Formula  Space group  Functional  Result
tetragonal Cu2RhFe  P4/mmm  TPSS  D(E) averaged from about 0.2 eV below to about 0.2 eV above E_F 0.742 states/eV per atom; average Fermi velocity 3.249 10⁵ m/s; spin polarisation near the Fermi level -40.13 %; largest atomic spin magnetic moment 3.002 μ_B
CoNi7  P-6m2  PBEsol  D(E) averaged from about 0.2 eV below to about 0.2 eV above E_F 1.716 states/eV per atom; spin polarisation near the Fermi level -80.61 %; largest atomic spin magnetic moment 1.740 μ_B; MAE (positive for easy axis) 0.021 meV per atom; magneto-crystalline anisotropy energy (MAE) per volume (positive values favour an easy axis) 0.327 MJ/m³; orbital magnetic moment μ_L of the most magnetic species 0.081 μ_B